First-principles data

Al3NiPt2Hf3 (P-62m, No. 189), (10-10) slab, 18.3 Å slab
functional: optPBE-vdW
remark: doubtful: it includes the strain energy of another functional's geometry
surface energy: 2.10 J/m2

Ni3Co (Imm2, No. 44), (100) slab, 7.3 Å slab
functional: DFT-LDA
remark: doubtful: it includes the strain energy of another functional's geometry
surface energy: 3.46 J/m2

Sr3Ga4 (Immm), (100) surface, 6.4 Å film
functional: HSE06 hybrid DFT
remark: doubtful: it includes the strain energy of another functional's geometry
surface energy: 0.77 J/m2

Y2ScGaN4 (C2/m), (010) surface, 6.5 Å film
functional: r2SCAN meta-GGA
surface energy: 1.83 J/m2

GaNiTi4N2 (P-6m2, No. 187), (11-20) slab, 5.9 Å slab
functional: PET-OMat-S (machine-learned potential)
surface energy: 2.00 J/m2

Ca2AuGa (P4/mmm), (110) surface, 5.0 Å film
functional: mBEEF
remark: doubtful: it includes the strain energy of another functional's geometry
surface energy: 0.62 J/m2

Zr3NbN4 (R-3m), (11-20) surface, 8.0 Å film
functional: r2SCAN+rVV10
surface energy: 3.04 J/m2

α-cristobalite GeO2 (P41212, No. 92), (001) slab, 5.4 Å slab
functional: MACE-MPA-0+D3(BJ) (machine-learned potential)
surface energy: 1.52 J/m2

CoLa2Ba (R3m, No. 160), (11-20) slab, 4.1 Å slab
functional: DFT (PBEsol)
surface energy: 0.53 J/m2

Cd3SeTe2 (Cc, No. 9), (010) slab, 20.2 Å slab
functional: HSE06 hybrid DFT
surface energy: 0.27 J/m2

AgRaSF (P4/nmm, No. 129), (100) slab, 8.6 Å slab
functional: DFT (PBEsol)
surface energy: 0.54 J/m2

TaRhAl2 (P4/mmm), (110) surface, 12.4 Å film
functional: HSEsol
remark: doubtful: it includes the strain energy of another functional's geometry
surface energy: 2.37 J/m2

Sc6RhAs2 (P-62m), (10-10) surface, 19.0 Å film
functional: HSE06 hybrid DFT
remark: doubtful: it includes the strain energy of another functional's geometry
surface energy: 0.84 J/m2

Sn3Pt2Sc3 (P-62m, No. 189), (10-10) slab, 12.8 Å slab
functional: HISS
remark: doubtful: it includes the strain energy of another functional's geometry
surface energy: 1.51 J/m2

Ga2AlPAs2 (Imm2), (010) surface, 5.9 Å film
functional: r2SCAN meta-GGA
surface energy: 0.88 J/m2

Pb2CdSeTe2 (C2/m), (110) surface, 8.3 Å film
functional: DFT (PBEsol)
surface energy: 0.25 J/m2

Ba2Sr3Pd (Immm), (100) surface, 8.8 Å film
functional: PET-OMAD-S (machine-learned potential)
surface energy: 0.38 J/m2

ZnCuScMg (F-43m, No. 216), (110) slab, 4.5 Å slab
functional: DFT (PBEsol)
surface energy: 1.29 J/m2

Zr8NO2 (P-3m1), (10-10) surface, 5.8 Å film
functional: HSE06 hybrid DFT
remark: doubtful: it includes the strain energy of another functional's geometry
surface energy: 1.60 J/m2

GaSc3O (P63/mmc, No. 194), (10-10) slab, 21.0 Å slab
functional: r2SCAN meta-GGA
surface energy: 1.33 J/m2

SnCd3Se4 (I-42m, No. 121), (100) slab, 15.6 Å slab
functional: AM05
remark: doubtful: it includes the strain energy of another functional's geometry
surface energy: 0.63 J/m2

RuTaSi (P21/m, No. 11), (010) slab, 7.4 Å slab
functional: vdW-DF2
remark: doubtful: it includes the strain energy of another functional's geometry
surface energy: 2.14 J/m2

Mg2HgS3 (Fdd2), (010) surface, 6.1 Å film
functional: r2SCAN meta-GGA
surface energy: 0.50 J/m2

ZnNiCoTi (F-43m, No. 216), (110) slab, 8.1 Å slab
functional: SevenNet-l3i5 (machine-learned potential)
surface energy: 1.46 J/m2